Computed values

Calculations on Y-O bond breaking by H2O in the water-solvated Y(OH)F(H$_2$O)-OY(OH)$_2$(H$_2$O) cluster model of Y$_2$O$_3$ (3 further explicit waters, in pure water, hydrolysis) with ωB97M-V/SMD//B3LYP-D4 (remark: this method missed its lab check; the metal has fewer neighbors than in many solids, so may react far more easily than its film; the metal may hold too few waters; ωB97M-V's barriers on metals are below measured ones; forms with a further bridge, which can be much lower, were left out) yield a Δ‡G at 25 °C (greatest increase from the reactants or any preceding local minimum) of 48.0 kJ mol⁻¹ and a base-10 logarithm of the per-bond Eyring rate (s⁻¹) in neat water at 25 °C of 4.4.
With DLPNO-CCSD(T)/CBS//B3LYP-D4 plus ωB97M-V/SMD solvation, we obtain for the rupture of the B–O linkage in [B(OH)$_2$F-OSiH$_3$]⁻, a molecular cluster model of borosilicate glass, on reaction with OH⁻ under aqueous conditions (3 further explicit waters, etchant at 1 mol/L, dissociative path) (remark: this method missed its lab check; continuum solvation is poor at so high a charge) a Δ‡G at 25 °C (greatest increase from the reactants or any preceding local minimum) of 83.4 kJ mol⁻¹ and a per-bond log10 TST rate (rate in s⁻¹) for 1 M etchant at T = 25 °C of -1.8.
With LC-ωPBE-D3(BJ)/SMD//B3LYP-D4, we obtain for the aqueous cleavage of the Ge-Te bond of GeH2(OH)-TeGeH3 (a cluster model of GeTe) by OH⁻ (3 further explicit waters, etchant at 1 mol/L, direct path with no adduct) (remark: this method missed its lab check) a Δ‡G at 25 °C (greatest increase from the reactants or any preceding local minimum) of 52.6 kJ mol⁻¹ and a per-bond log10 TST rate (rate in s⁻¹) for 1 M etchant at T = 25 °C of 3.6.
Calculations on the oxidation of the Si-Si bond in the silicon cluster model SiH$_2$(OH)-SiH$_2$F by H$_2$O$_2$ in aqueous solution (3 further explicit waters, etchant at 1 mol/L, multistep oxidation) with DLPNO-CCSD(T)/CBS//B3LYP-D4 plus ωB97M-V/SMD solvation (remark: this method missed its lab check) yield a Δ‡G at 25 °C (greatest increase from the reactants or any preceding local minimum) of 72.0 kJ mol⁻¹ and a per-bond log10 TST rate (rate in s⁻¹) for 1 M etchant at T = 25 °C of 0.2.
With ωB97M-V/C-PCM//B3LYP-D4, we obtain for the aqueous cleavage of the Si-O bond of Si(OSiH3)2(CH3)-OSiH3 (a cluster model of a low-k organosilicate) by HF (3 further explicit waters, etchant at 1 mol/L, associative path) (remark: this method missed its lab check) a Δ‡G at 25 °C (greatest increase from the reactants or any preceding local minimum) of 84.5 kJ mol⁻¹ and a per-bond log10 TST rate (rate in s⁻¹) for 1 M etchant at T = 25 °C of -2.0.
With LC-ωPBE-D3(BJ)/SMD//B3LYP-D4, we obtain for the aqueous cleavage of the Sn-O bond of Sn(OH)3-OSi(OH)3 (a cluster model of a silicate of Sn) by water (3 further explicit waters, in pure water, hydrolysis) (remark: this method missed its lab check; rough, as its top isn't a saddle; the metal has fewer neighbors than in many solids, so may react far more easily than its film; the metal may hold too few waters; ωB97M-V's barriers on metals are below measured ones; forms with a further bridge, which can be much lower, were left out) a Δ‡G at 25 °C (greatest increase from the reactants or any preceding local minimum) of 46.0 kJ mol⁻¹ and a base-10 logarithm of the per-bond Eyring rate (s⁻¹) in neat water at 25 °C of 4.7.
With LC-ωPBE-D3(BJ)/SMD//B3LYP-D4, we obtain for the wet-etch step in which aqueous HF breaks the Si-O bond of SiH$_2$(OSiH$_3$)-OSiH$_3$ (a cluster representing HSQ) (3 further explicit waters, etchant at 1 mol/L, associative path) (remark: this method missed its lab check) a Δ‡G at 25 °C (greatest increase from the reactants or any preceding local minimum) of 50.9 kJ mol⁻¹ and a per-bond log10 TST rate (rate in s⁻¹) for 1 M etchant at T = 25 °C of 3.9.
With PBE0-D3(BJ)/SMD//B3LYP-D4, we obtain for cleavage of the Si–C bond in Si(OSiH$_3$)$_2$(OH)-CH$_3$, a molecular model of low-k organosilicate glass, by the OH⁻ ion in water (3 further explicit waters, etchant at 1 mol/L, associative path) (remark: this method missed its lab check) a Δ‡G at 25 °C (greatest increase from the reactants or any preceding local minimum) of 145.4 kJ mol⁻¹ and a per-bond log10 TST rate (rate in s⁻¹) for 1 M etchant at T = 25 °C of -12.7.
With r2SCAN-D4/SMD//B3LYP-D4, we obtain for the aqueous cleavage of the Si-C bond of Si(OH)3-CH=CH2 (a cluster model of a low-k film, as made or after a plasma) by OH⁻ (3 further explicit waters, etchant at 1 mol/L, associative path) (remark: this method missed its lab check; B3LYP-D4 and ωB97M-V disagree, so the saddle may be misplaced) a Δ‡G at 25 °C (greatest increase from the reactants or any preceding local minimum) of 114.0 kJ mol⁻¹ and a per-bond log10 TST rate (rate in s⁻¹) for 1 M etchant at T = 25 °C of -7.2.
Calculations on Ge–Si bond cleavage in Ge(SiH$_3$)F$_2$-SiH$_3$ (a cluster model of SiGe) by OH⁻ in aqueous solution (3 further explicit waters, etchant at 1 mol/L, associative path) with LC-ωPBE-D3(BJ)/SMD//B3LYP-D4 (remark: this method missed its lab check; ωB97M-V's barriers for Ge and SiGe are far above those from measured etch rates) yield a Δ‡G at 25 °C (greatest increase from the reactants or any preceding local minimum) of 125.4 kJ mol⁻¹ and a per-bond log10 TST rate (rate in s⁻¹) for 1 M etchant at T = 25 °C of -9.2.
With ωB97M-V/SMD//B3LYP-D4, we obtain for the Si(OH)$_2$F-H + CH3CO3H reaction (Si–H oxidation, aqueous) (3 further explicit waters, etchant at 1 mol/L, multistep oxidation) (remark: this method missed its lab check; probably too high, as this functional overestimates saddles with a long O-O bond) a Δ‡G at 25 °C (greatest increase from the reactants or any preceding local minimum) of 94.8 kJ mol⁻¹, a per-bond log10 TST rate (rate in s⁻¹) for 1 M etchant at T = 25 °C of -3.8 and a log10 of the bimolecular Eyring rate constant per bond (L mol⁻¹ s⁻¹, 25 °C, dilute limit) of -3.8.
With r2SCAN-D4/SMD//B3LYP-D4, we obtain for aqueous Si–N bond cleavage by OH⁻ at a SiF-NH corner site of the Si$_4$(NH)$_6$ cage model of silicon nitride (other corners H-terminated) (3 further explicit waters, etchant at 1 mol/L, associative path) (remark: this method missed its lab check; ωB97M-V's Si-N barriers are far below those from measured etch rates) a Δ‡G at 25 °C (greatest increase from the reactants or any preceding local minimum) of 48.1 kJ mol⁻¹ and a per-bond log10 TST rate (rate in s⁻¹) for 1 M etchant at T = 25 °C of 4.4.
With ωB97M-V/C-PCM//B3LYP-D4, we obtain for the aqueous cleavage of the Si-N bond of SiF3-N(SiH3)2 (a cluster model of silicon nitride) by acid hydrolysis with H3O⁺ (3 further explicit waters, etchant at 1 mol/L, associative path) (remark: this method missed its lab check; ωB97M-V's Si-N barriers are far below those from measured etch rates) a Δ‡G at 25 °C (greatest increase from the reactants or any preceding local minimum) of 87.1 kJ mol⁻¹ and a per-bond log10 TST rate (rate in s⁻¹) for 1 M etchant at T = 25 °C of -2.5.
Calculations on the scission of the Si–O bond in the borosilicate glass model cluster SiF$_3$-OB(OH)$_2$ by aqueous HF$_2$⁻ (3 further explicit waters, etchant at 1 mol/L, an alternative to the lowest path found, associative path) with LC-ωPBE-D3(BJ)/SMD//B3LYP-D4 (remark: this method missed its lab check; rough, as a constrained structure stands in for a saddle) yield a Δ‡G at 25 °C (greatest increase from the reactants or any preceding local minimum) of 23.0 kJ mol⁻¹.
With r2SCAN-D4/SMD//B3LYP-D4, we obtain for the aqueous cleavage of the Si-Si bond of SiH(SiH3)(OH)-SiH3 (a cluster model of silicon) by water (helped by H3PO4) (3 further explicit waters, etchant at 1 mol/L, associative path) (remark: this method missed its lab check) a Δ‡G at 25 °C (greatest increase from the reactants or any preceding local minimum) of 101.4 kJ mol⁻¹ and a per-bond log10 TST rate (rate in s⁻¹) for 1 M etchant at T = 25 °C of -5.0.
With r2SCAN-D4/SMD//B3LYP-D4, we obtain for Si-Si scission by HF$_2$⁻(aq) (Si model cluster: Si(SiH$_3$)$_2$F-SiH$_3$) (3 further explicit waters, etchant at 1 mol/L, associative path) (remark: this method missed its lab check; B3LYP-D4 and ωB97M-V disagree, so the saddle may be misplaced) a Δ‡G at 25 °C (greatest increase from the reactants or any preceding local minimum) of 74.0 kJ mol⁻¹ and a per-bond log10 TST rate (rate in s⁻¹) for 1 M etchant at T = 25 °C of -0.2.
Calculations on the aqueous cleavage of the B-O bond of [B(OH)F2-OSiH3]⁻ (a cluster model of borosilicate glass) by H3PO4 (3 further explicit waters, etchant at 1 mol/L, an alternative to the lowest path found, direct path with no adduct) with PBE0-D3(BJ)/SMD//B3LYP-D4 (remark: this method missed its lab check) yield a Δ‡G at 25 °C (greatest increase from the reactants or any preceding local minimum) of 79.1 kJ mol⁻¹.
With ωB97M-V/SMD//B3LYP-D4, we obtain for the aqueous cleavage of the Si-O bond of Si(OH)3-OSi(OH)3 (a cluster model of SiO2) by acetic acid (3 further explicit waters, etchant at 1 mol/L, associative path) (remark: this method missed its lab check) a Δ‡G at 25 °C (greatest increase from the reactants or any preceding local minimum) of 72.8 kJ mol⁻¹, a per-bond log10 TST rate (rate in s⁻¹) for 1 M etchant at T = 25 °C of 0.0 and a log10 of the bimolecular Eyring rate constant per bond (L mol⁻¹ s⁻¹, 25 °C, dilute limit) of 0.0.
Calculations on the aqueous oxidation of the Si-Sb bond of SiH2(OH)-SbH2 (a cluster model of antimony-doped silicon) by H2O2 (3 further explicit waters, etchant at 1 mol/L, multistep oxidation) with PBE0-D3(BJ)/SMD//B3LYP-D4 (remark: this method missed its lab check) yield a Δ‡G at 25 °C (greatest increase from the reactants or any preceding local minimum) of 79.5 kJ mol⁻¹ and a per-bond log10 TST rate (rate in s⁻¹) for 1 M etchant at T = 25 °C of -1.1.
Calculations on the breaking of the germanium-germanium bond in GeH$_2$(OH)-GeH$_3$ (a molecular model of germanium) by liquid water (3 further explicit waters, in pure water, direct path with no adduct) with LC-ωPBE-D3(BJ)/SMD//B3LYP-D4 (remark: this method missed its lab check; ωB97M-V's barriers for Ge and SiGe are far above those from measured etch rates) yield a Δ‡G at 25 °C (greatest increase from the reactants or any preceding local minimum) of 160.1 kJ mol⁻¹ and a base-10 logarithm of the per-bond Eyring rate (s⁻¹) in neat water at 25 °C of -15.3.
With ωB97M-V/SMD//B3LYP-D4, we obtain for In-O bond breaking by H2O in the water-solvated InF$_2$(H$_2$O)-OIn(OH)$_2$(H$_2$O) cluster model of In$_2$O$_3$ (3 further explicit waters, in pure water, hydrolysis) (remark: this method missed its lab check; the metal has fewer neighbors than in many solids, so may react far more easily than its film; the metal may hold too few waters; ωB97M-V's barriers on metals are below measured ones; forms with a further bridge, which can be much lower, were left out) a Δ‡G at 25 °C (greatest increase from the reactants or any preceding local minimum) of 52.5 kJ mol⁻¹ and a base-10 logarithm of the per-bond Eyring rate (s⁻¹) in neat water at 25 °C of 3.6.
Calculations on the oxidation of the Si-Si bond in the SiGe cluster model Si(GeH$_3$)$_2$(OH)-SiH$_3$ by aqueous H$_2$O$_2$ (3 further explicit waters, etchant at 1 mol/L, multistep oxidation) with ωB97M-V/SMD//B3LYP-D4 (remark: this method missed its lab check) yield a Δ‡G at 25 °C (greatest increase from the reactants or any preceding local minimum) of 113.4 kJ mol⁻¹, a per-bond log10 TST rate (rate in s⁻¹) for 1 M etchant at T = 25 °C of -7.1 and a log10 of the bimolecular Eyring rate constant per bond (L mol⁻¹ s⁻¹, 25 °C, dilute limit) of -7.1.
Calculations on the aqueous cleavage of the Hf-O bond of Hf(OH)3-OY(OH)2(H2O) (a cluster model of doped or mixed HfO2) by HF (3 further explicit waters, etchant at 1 mol/L, a path on which the metal first binds the new group) with r2SCAN-D4/SMD//B3LYP-D4 (remark: this method missed its lab check; the metal has fewer neighbors than in many solids, so may react far more easily than its film; the metal may hold too few waters; ωB97M-V's barriers on metals are below measured ones; forms with a further bridge, which can be much lower, were left out) yield a Δ‡G at 25 °C (greatest increase from the reactants or any preceding local minimum) of 56.4 kJ mol⁻¹ and a per-bond log10 TST rate (rate in s⁻¹) for 1 M etchant at T = 25 °C of 2.9.
Calculations on the B(OH)$_2$-OSi(OH)$_3$ + H$_3$PO$_4$ reaction in water (B–O cleavage, borosilicate glass cluster model) (2 further explicit waters, etchant at 1 mol/L, associative path) with ωB97M-V/C-PCM//B3LYP-D4 (remark: this method missed its lab check) yield a Δ‡G at 25 °C (greatest increase from the reactants or any preceding local minimum) of 54.4 kJ mol⁻¹ and a per-bond log10 TST rate (rate in s⁻¹) for 1 M etchant at T = 25 °C of 3.3.